| compound | space group | system | method | remark | result |
|---|---|---|---|---|---|
| tetragonal magnesium copper titanium selenide MgCu2TiSe4 | I-4 | - | r2SCAN meta-GGA | - | theoretical band gap Eg 0.97 eV |
| orthorhombic copper molybdenum oxide CuMoO4 | Cmcm | under uniaxial strain of +1.6% in the [100] direction | HSE06 hybrid DFT | - | largest local spin magnetic moment μ_spin 0.771 Bohr magnetons; E_strain 1.869 meV per atom; uniaxial stress (tension positive) 2.937 GPa |
| Ba3NiN2O | P4/mmm | - | HSE06 hybrid DFT | - | magnetic moment 0.29 μ_B/atom |
| monoclinic Cu2AgS2O10 | C2/m | 5 GPa | GGA-PBEsol | doubtful: a label or description may not fit the structure that was computed | atomic volume 11.0 Å3/atom |
| trigonal HfZr2SrBa2O9 | P-3m1 | - | GGA-PBEsol | doubtful | hole effective mass mh* harmonically averaged over directions 1.217 m_e |
| SrCu2F6 | C2/m | - | SevenNet-0 (machine-learned potential) | - | modulus of rigidity (Hill average) 8.91 GPa; E_Hill 24.91 GPa; Hill-averaged Poisson ratio 0.399; aggregate compressional wave velocity VP 3.644 km s⁻¹; polycrystalline transverse sound velocity 1.496 km s⁻¹; elastic Debye temperature θD 203.3 K |
| rhombohedral lithium osmium chloride LiOsCl6 | R-3 | - | GGA-PBEsol | - | magnetic moment 0.37 μ_B/atom |
| tetragonal GaKGeO4 | I-4 | - | HSE06 hybrid DFT | - | average electron effective mass 0.43 m_e |
| cubic AgCu4Sn intermetallic | F-43m | - | HSE12s | - | near-Fermi-level density of states (DOS, window half-width ≈ 0.2 eV) 0.323 states/eV per atom |
| trigonal niobium chromium aluminum boride Nb3CrAl2B2 | P3m1 | lattice parameters set to Nb3CrAl2C2 values | DFT-LDA | - | near-Fermi-level density of states (DOS, window half-width ≈ 0.2 eV) 0.442 states/eV per atom |
| orthorhombic hafnium niobium ruthenium nitride Hf2Nb3RuN6 | Amm2 | - | HSE06 hybrid DFT | - | near-Fermi-level density of states (DOS, window half-width ≈ 0.4 eV) 0.288 states/eV per atom |
| rhombohedral cesium osmium bromide CsOsBr6 | R-3m | - | N12-SX | - | magnetic moment 0.38 μ_B/atom |
| orthorhombic iron aluminum selenide FeAlSe3 | Cmc21 | - | r2SCAN meta-GGA | - | near-Fermi-level density of states (DOS, window half-width ≈ 0.2 eV) 0.124 states/eV per atom; spin polarization around the Fermi energy 27.13 %; largest local spin magnetic moment μ_spin 0.837 Bohr magnetons |
| orthorhombic Pt3Pd2In intermetallic | Fddd | 7.5 GPa | MACE-MPA-0 (machine-learned potential) | - | atomic volume 15.6 Å3/atom |
| Fe7InCN | P42/mmc | - | r2SCAN meta-GGA | doubtful: it includes the strain energy of another functional's geometry | formation energy per atom 0.14 eV per atom |
| tetragonal NbPt intermetallic | P4/nmm | lattice parameters set to NbCu values | GGA-PBEsol | - | C33 572.6 GPa; C44 147.4 GPa; Hill-averaged Poisson ratio 0.396 |